Ta₂Ca₃O₈ in C2/c, electrons as charge carriers by HSE06 + spin-orbit coupling (remark: The electrons are so heavy that they may hop rather than move in bands, which the calculation assumes) => Seebeck coefficient α for a doping density of 1e+18/cm³ at 900 K -832 μV/K, Seebeck coefficient α for a doping density of 1e+19/cm³ at 900 K -633 μV/K, Seebeck coefficient α for a doping density of 1e+20/cm³ at 900 K -435 μV/K, Seebeck coefficient α for a doping density of 1e+21/cm³ at 900 K -238 μV/K
SrZnC₂N₄ in Cmcm, p-type carriers by r2SCAN + spin-orbit coupling => Seebeck coefficient α for a doping density of 1e+18/cm³ at 900 K 746 μV/K, Seebeck coefficient α for a doping density of 1e+19/cm³ at 900 K 548 μV/K, Seebeck coefficient α for a doping density of 1e+20/cm³ at 900 K 351 μV/K, Seebeck coefficient α for a doping density of 1e+21/cm³ at 900 K 165 μV/K
AuGe₂S₂ in C2/m, p-type carriers by HSE06 + spin-orbit coupling => Seebeck coefficient α for a doping density of 1e+18/cm³ at 900 K 23 μV/K, Seebeck coefficient α for a doping density of 1e+19/cm³ at 900 K 23 μV/K, Seebeck coefficient α for a doping density of 1e+20/cm³ at 900 K 23 μV/K, Seebeck coefficient α for a doping density of 1e+21/cm³ at 900 K 19 μV/K
Ta₃YO₉ in P2₁/m, p-type carriers by HSE06 + spin-orbit coupling => Seebeck coefficient α for a doping density of 1e+18/cm³ at 900 K 838 μV/K, Seebeck coefficient α for a doping density of 1e+19/cm³ at 900 K 639 μV/K, Seebeck coefficient α for a doping density of 1e+20/cm³ at 900 K 441 μV/K, Seebeck coefficient α for a doping density of 1e+21/cm³ at 900 K 243 μV/K
V₄Ag₂CaO₁₂ in P4/nbm, electrons as charge carriers by r2SCAN + spin-orbit coupling (remark: The electrons are so heavy that they may hop rather than move in bands, which the calculation assumes) => Seebeck coefficient α for a doping density of 1e+18/cm³ at 900 K -805 μV/K, Seebeck coefficient α for a doping density of 1e+19/cm³ at 900 K -606 μV/K, Seebeck coefficient α for a doping density of 1e+20/cm³ at 900 K -408 μV/K, Seebeck coefficient α for a doping density of 1e+21/cm³ at 900 K -208 μV/K
LaBO₃ (lanthanum borate) in Pnma, electrons as charge carriers by r2SCAN + spin-orbit coupling (remark: The electrons are so heavy that they may hop rather than move in bands, which the calculation assumes) => Seebeck coefficient α for a doping density of 1e+18/cm³ at 900 K -908 μV/K, Seebeck coefficient α for a doping density of 1e+19/cm³ at 900 K -709 μV/K, Seebeck coefficient α for a doping density of 1e+20/cm³ at 900 K -511 μV/K, Seebeck coefficient α for a doping density of 1e+21/cm³ at 900 K -313 μV/K
TiSc₂O₅ in Cmc2₁, electrons as charge carriers by HSE06 + spin-orbit coupling => Seebeck coefficient α for a doping density of 1e+18/cm³ at 900 K -811 μV/K, Seebeck coefficient α for a doping density of 1e+19/cm³ at 900 K -612 μV/K, Seebeck coefficient α for a doping density of 1e+20/cm³ at 900 K -414 μV/K, Seebeck coefficient α for a doping density of 1e+21/cm³ at 900 K -216 μV/K
SnLa₃O₆ in R-3, electrons as charge carriers by r2SCAN + spin-orbit coupling => Seebeck coefficient α for a doping density of 1e+18/cm³ at 900 K -737 μV/K, Seebeck coefficient α for a doping density of 1e+19/cm³ at 900 K -539 μV/K, Seebeck coefficient α for a doping density of 1e+20/cm³ at 900 K -339 μV/K, Seebeck coefficient α for a doping density of 1e+21/cm³ at 900 K -128 μV/K
Ba₅P₄ in Cmce, electrons as charge carriers by HSE06 + spin-orbit coupling => Seebeck coefficient α for a doping density of 1e+18/cm³ at 900 K -777 μV/K, Seebeck coefficient α for a doping density of 1e+19/cm³ at 900 K -585 μV/K, Seebeck coefficient α for a doping density of 1e+20/cm³ at 900 K -386 μV/K, Seebeck coefficient α for a doping density of 1e+21/cm³ at 900 K -185 μV/K
AlAgSiSe₄ in I-4, electrons as charge carriers by HSE06 + spin-orbit coupling => Seebeck coefficient α for a doping density of 1e+18/cm³ at 900 K -549 μV/K, Seebeck coefficient α for a doping density of 1e+19/cm³ at 900 K -357 μV/K, Seebeck coefficient α for a doping density of 1e+20/cm³ at 900 K -201 μV/K, Seebeck coefficient α for a doping density of 1e+21/cm³ at 900 K -111 μV/K
CdCu₂SiSe₄ in I-42m, p-type carriers by r2SCAN + spin-orbit coupling (remark: The undoped crystal's own electrons and holes change the coefficient by 10 μV/K or more up to 10¹⁹ per cm³ at 900 K, and the second set's often at heavier doping and lower temperature too. Those values hang on the gap, and on giving electrons and holes the same relaxation time. r2SCAN usually makes a gap too narrow. HSE06 gives these bands a gap of 1.45 eV) => Seebeck coefficient α for a doping density of 1e+18/cm³ at 900 K 47 μV/K, Seebeck coefficient α for a doping density of 1e+19/cm³ at 900 K 545 μV/K, Seebeck coefficient α for a doping density of 1e+20/cm³ at 900 K 372 μV/K, Seebeck coefficient α for a doping density of 1e+21/cm³ at 900 K 192 μV/K
GaSi₃C₃N in Pm, electrons as charge carriers by r2SCAN + spin-orbit coupling => Seebeck coefficient α for a doping density of 1e+18/cm³ at 900 K -594 μV/K, Seebeck coefficient α for a doping density of 1e+19/cm³ at 900 K -397 μV/K, Seebeck coefficient α for a doping density of 1e+20/cm³ at 900 K -211 μV/K, Seebeck coefficient α for a doping density of 1e+21/cm³ at 900 K -101 μV/K
Ta₂La₃N₅Se₂ in I4/mmm, p-type carriers by HSE06 + spin-orbit coupling => Seebeck coefficient α for a doping density of 1e+18/cm³ at 900 K 127 μV/K, Seebeck coefficient α for a doping density of 1e+19/cm³ at 900 K 405 μV/K, Seebeck coefficient α for a doping density of 1e+20/cm³ at 900 K 231 μV/K, Seebeck coefficient α for a doping density of 1e+21/cm³ at 900 K 105 μV/K
sillimanite (Al₂SiO₅) in Pnma, electrons as charge carriers by HSE06 + spin-orbit coupling => Seebeck coefficient α for a doping density of 1e+18/cm³ at 900 K -526 μV/K, Seebeck coefficient α for a doping density of 1e+19/cm³ at 900 K -330 μV/K, Seebeck coefficient α for a doping density of 1e+20/cm³ at 900 K -149 μV/K
orthorhombic yttrium tungstate in Pbcn, p-type carriers by HSE (remark: The holes are so heavy that they may hop rather than move in bands, which the calculation assumes) => Seebeck coefficient α for a doping density of 1e+18/cm³ at 900 K 854 μV/K, Seebeck coefficient α for a doping density of 1e+19/cm³ at 900 K 655 μV/K, Seebeck coefficient α for a doping density of 1e+20/cm³ at 900 K 457 μV/K, Seebeck coefficient α for a doping density of 1e+21/cm³ at 900 K 260 μV/K
delafossite CuLaO₂, electrons as charge carriers by HSE06 + spin-orbit coupling => Seebeck coefficient α for a doping density of 1e+18/cm³ at 900 K -705 μV/K, Seebeck coefficient α for a doping density of 1e+19/cm³ at 900 K -507 μV/K, Seebeck coefficient α for a doping density of 1e+20/cm³ at 900 K -311 μV/K, Seebeck coefficient α for a doping density of 1e+21/cm³ at 900 K -135 μV/K